First-principles data

compound	symmetry	system	functional	electron effective mass [m0]
monoclinic Ca1 Cd1 H4 O4	P2/m	-	r2SCAN+D4	0.41
GeHf2O6	C2	-	PW91	0.60
trigonal Na2TeO3 (sodium tellurite)	P321	-	DFT (PBEsol)	1.09
cubic Al4 As1 Sb3	P-43m	-	WC	0.17
rhombohedral Al4 As1 P2 Sb1	R3m	-	DFT (PBE)	0.35
monoclinic germanium arsenide	-	2D form, 2 layers	DFT (LDA)	0.14
hexagonal Ba6 Bi1 N2 Sb1	P-6m2	-	vdW-DF-C09	0.26
In2Ga3AlP6	C2	-	DFT (PBE)	0.10